Computed values

r2SCAN predicts that Fe3Ta2Zr (P4/mmm) (ferromagnetic configuration) has a density of states within about 0.4 eV of the Fermi energy of 0.713 states/eV per atom, a spin polarization ratio near the Fermi energy of 27.21 % and a maximum site-projected spin moment of 1.467 μB.

PBEsol gives MnAu8Cu2 (C2/m) (+0.75% biaxial strain in the (100) plane) a density of states within about 0.4 eV of the Fermi energy of 0.322 states/eV per atom, a spin polarization ratio near the Fermi energy of -7.74 %, a maximum site-projected spin moment of 4.025 μB, a strain energy per atom of 0.611 meV/atom and a ⟨σ_∥⟩ (tension positive) of 0.789 GPa.